Computed values

ordered CdGeP0.5As1.5 (space group C2, No. 5)
functional: SevenNet-l3i5 (machine-learned potential)
VRH shear modulus G: 19.37 GPa
Young's modulus (Voigt–Reuss–Hill average): 52.02 GPa
Poisson's ratio (Voigt–Reuss–Hill average): 0.343
aggregate compressional wave velocity VP: 3.992 km s⁻¹
polycrystalline transverse sound velocity: 1.950 km s⁻¹
θD from elastic constants: 221.6 K

V-W compound V4W5 (space group C2/m, No. 12)
functional: PET-OMat-S (machine-learned potential)
VRH shear modulus G: 71.71 GPa
Young's modulus (Voigt–Reuss–Hill average): 195.7 GPa
Poisson's ratio (Voigt–Reuss–Hill average): 0.364
aggregate compressional wave velocity VP: 4.918 km s⁻¹
polycrystalline transverse sound velocity: 2.271 km s⁻¹
θD from elastic constants: 309.5 K

Hf5Mn4Cu (space group P4/mmm)
functional: DFT (PBEsol)
VRH shear modulus G: 53.99 GPa
Young's modulus (Voigt–Reuss–Hill average): 145.7 GPa
elastic stiffness coefficient c11: 280.6 GPa
elastic stiffness coefficient c12: 98.68 GPa
elastic stiffness coefficient c13: 116.0 GPa
elastic stiffness coefficient c33: 231.5 GPa

Hf-Ni-Co compound Hf8NiCo3 (space group P4/mmm, No. 123)
functional: PET-OMat-S (machine-learned potential)
VRH shear modulus G: 45.71 GPa
Young's modulus (Voigt–Reuss–Hill average): 122.4 GPa
elastic stiffness coefficient c11: 214.7 GPa
elastic stiffness coefficient c12: 84.25 GPa
elastic stiffness coefficient c13: 99.70 GPa
elastic stiffness coefficient c33: 151.4 GPa

V-In compound V2In (space group Cmcm, No. 63)
functional: PET-MAD-S 1.6 (machine-learned potential)
VRH shear modulus G: 67.42 GPa
Young's modulus (Voigt–Reuss–Hill average): 175.2 GPa
Poisson's ratio (Voigt–Reuss–Hill average): 0.299
aggregate compressional wave velocity VP: 5.563 km s⁻¹
polycrystalline transverse sound velocity: 2.978 km s⁻¹
θD from elastic constants: 394.8 K

zinc tin oxide (ZnSnO3) (space group R32, No. 155)
functional: SevenNet-l3i5 (machine-learned potential)
VRH shear modulus G: 48.49 GPa
Young's modulus (Voigt–Reuss–Hill average): 131.4 GPa
elastic stiffness coefficient c11: 241.3 GPa
elastic stiffness coefficient c12: 136.3 GPa
elastic stiffness coefficient c13: 95.25 GPa
elastic stiffness coefficient c33: 227.9 GPa

Mn-Pd-Ni compound Mn3PdNi4 (space group Pmm2, No. 25)
functional: PET-OMat-S (machine-learned potential)
remark: not the ground state
VRH shear modulus G: 65.25 GPa
Young's modulus (Voigt–Reuss–Hill average): 170.5 GPa
Poisson's ratio (Voigt–Reuss–Hill average): 0.307
aggregate compressional wave velocity VP: 5.203 km s⁻¹
polycrystalline transverse sound velocity: 2.748 km s⁻¹
θD from elastic constants: 397.8 K

vanadium gold aluminum germanide (V4AuAlGe2) (space group P-6m2, No. 187)
functional: MACE-MPA-0 (machine-learned potential)
VRH shear modulus G: 31.69 GPa
Young's modulus (Voigt–Reuss–Hill average): 88.73 GPa
elastic stiffness coefficient c11: 183.8 GPa
elastic stiffness coefficient c12: 154.7 GPa
elastic stiffness coefficient c13: 94.86 GPa
elastic stiffness coefficient c33: 275.9 GPa

Pd-Pt-Au compound PdPtAu7 (space group P-31m, No. 162)
functional: PET-OMat-S (machine-learned potential)
VRH shear modulus G: 19.24 GPa
Young's modulus (Voigt–Reuss–Hill average): 55.34 GPa
elastic stiffness coefficient c11: 181.5 GPa
elastic stiffness coefficient c12: 134.6 GPa
elastic stiffness coefficient c13: 131.6 GPa
elastic stiffness coefficient c33: 189.0 GPa

francium potassium silver antimonide (FrK2Ag3Sb2) (space group R-3m, No. 166)
functional: PET-MAD-S 1.6 (machine-learned potential)
VRH shear modulus G: 10.38 GPa
Young's modulus (Voigt–Reuss–Hill average): 26.58 GPa
elastic stiffness coefficient c11: 31.92 GPa
elastic stiffness coefficient c12: 13.71 GPa
elastic stiffness coefficient c13: 14.62 GPa
elastic stiffness coefficient c33: 31.79 GPa

Rb2SCl4 (space group I4/mmm)
functional: AM05
VRH shear modulus G: 5.82 GPa
Young's modulus (Voigt–Reuss–Hill average): 14.62 GPa
elastic stiffness coefficient c11: 17.31 GPa
elastic stiffness coefficient c12: 5.22 GPa
elastic stiffness coefficient c13: 6.13 GPa

Ag-Co compound AgCo8 (space group I4/mmm, No. 139)
functional: PET-OMat-S (machine-learned potential)
VRH shear modulus G: 78.34 GPa
Young's modulus (Voigt–Reuss–Hill average): 202.6 GPa
elastic stiffness coefficient c11: 277.0 GPa
elastic stiffness coefficient c12: 83.14 GPa
elastic stiffness coefficient c13: 130.4 GPa
elastic stiffness coefficient c33: 228.8 GPa

cobalt silicide (Co5Si6) (space group Immm, No. 71)
functional: PET-OMat-S (machine-learned potential)
VRH shear modulus G: 50.03 GPa
Young's modulus (Voigt–Reuss–Hill average): 137.7 GPa
Poisson's ratio (Voigt–Reuss–Hill average): 0.376
aggregate compressional wave velocity VP: 6.383 km s⁻¹
polycrystalline transverse sound velocity: 2.842 km s⁻¹
θD from elastic constants: 425.6 K

LuAu2Sn (space group Fm-3m)
functional: MACE-MPA-0 (machine-learned potential)
VRH shear modulus G: 15.13 GPa
Young's modulus (Voigt–Reuss–Hill average): 43.10 GPa
elastic stiffness coefficient c11: 102.6 GPa
elastic stiffness coefficient c12: 91.45 GPa
elastic stiffness coefficient c44: 28.70 GPa
highest Γ-point phonon frequency of the simulation cell: 107.4 cm^-1

Ta-Ag-Au compound Ta6AgAu (space group Pm-3, No. 200)
functional: EAM (force field)
VRH shear modulus G: 51.11 GPa
Young's modulus (Voigt–Reuss–Hill average): 139.8 GPa
elastic stiffness coefficient c11: 293.6 GPa
elastic stiffness coefficient c12: 116.2 GPa
elastic stiffness coefficient c44: 34.73 GPa
Poisson's ratio (Voigt–Reuss–Hill average): 0.367

yttrium tin nitride (YSn2N3) (space group I4/mmm, No. 139)
functional: PET-OMAD-S (machine-learned potential)
VRH shear modulus G: 66.53 GPa
Young's modulus (Voigt–Reuss–Hill average): 171.8 GPa
elastic stiffness coefficient c11: 258.6 GPa
elastic stiffness coefficient c12: 75.17 GPa
elastic stiffness coefficient c13: 92.98 GPa
elastic stiffness coefficient c33: 199.9 GPa

CsGeSbBr6 (space group P312)
functional: r2SCAN meta-GGA
VRH shear modulus G: 3.73 GPa
Young's modulus (Voigt–Reuss–Hill average): 10.15 GPa
elastic stiffness coefficient c11: 20.74 GPa
elastic stiffness coefficient c12: 12.55 GPa
elastic stiffness coefficient c13: 9.26 GPa

Au-Ag compound AuAg3 (space group Pmm2, No. 25)
functional: EAM (force field)
VRH shear modulus G: 33.35 GPa
Young's modulus (Voigt–Reuss–Hill average): 90.83 GPa
Poisson's ratio (Voigt–Reuss–Hill average): 0.362
aggregate compressional wave velocity VP: 3.478 km s⁻¹
polycrystalline transverse sound velocity: 1.618 km s⁻¹
θD from elastic constants: 211.1 K

Mg-Zr-Zn compound MgZrZn (space group P4/nmm, No. 129)
functional: DFT (PBEsol)
remark: doubtful
VRH shear modulus G: 38.32 GPa
Poisson's ratio (Voigt–Reuss–Hill average): 0.268
aggregate compressional wave velocity VP: 4.800 km s⁻¹
polycrystalline transverse sound velocity: 2.703 km s⁻¹
θD from elastic constants: 335.0 K

titanium selenide (TiSe) (space group P-6m2, No. 187), using the ZrSe cell parameters
functional: PET-OMat-S (machine-learned potential)
VRH shear modulus G: 49.99 GPa
Young's modulus (Voigt–Reuss–Hill average): 114.9 GPa
elastic stiffness coefficient c11: 108.9 GPa
elastic stiffness coefficient c12: 22.89 GPa
elastic stiffness coefficient c13: 21.92 GPa
elastic stiffness coefficient c33: 144.6 GPa

ordered Cs0.5K2.5As (space group P3m1, No. 156)
functional: PET-OMAD-S (machine-learned potential)
VRH shear modulus G: 7.10 GPa
Young's modulus (Voigt–Reuss–Hill average): 18.04 GPa
elastic stiffness coefficient c11: 23.51 GPa
elastic stiffness coefficient c12: 9.97 GPa
elastic stiffness coefficient c13: 5.81 GPa
elastic stiffness coefficient c33: 27.85 GPa

Al2As5B2Ga (space group R3m, No. 160)
functional: PET-OMat-S (machine-learned potential)
VRH shear modulus G: 49.12 GPa
Young's modulus (Voigt–Reuss–Hill average): 122.1 GPa
elastic stiffness coefficient c11: 139.9 GPa
elastic stiffness coefficient c12: 41.54 GPa
elastic stiffness coefficient c13: 41.73 GPa
elastic stiffness coefficient c33: 187.0 GPa

Cu-Co-Pt-Ni compound Cu3CoPtNi (space group P4mm, No. 99)
functional: SevenNet-l3i5 (machine-learned potential)
VRH shear modulus G: 47.67 GPa
Young's modulus (Voigt–Reuss–Hill average): 130.1 GPa
elastic stiffness coefficient c11: 254.2 GPa
elastic stiffness coefficient c12: 112.4 GPa
elastic stiffness coefficient c13: 154.8 GPa
elastic stiffness coefficient c33: 153.6 GPa

Bi2VAlO6 (space group P4/mmm)
functional: SevenNet-0 (machine-learned potential)
VRH shear modulus G: 55.88 GPa
Young's modulus (Voigt–Reuss–Hill average): 151.4 GPa
elastic stiffness coefficient c11: 251.5 GPa
elastic stiffness coefficient c12: 150.1 GPa
elastic stiffness coefficient c13: 118.3 GPa
elastic stiffness coefficient c33: 286.3 GPa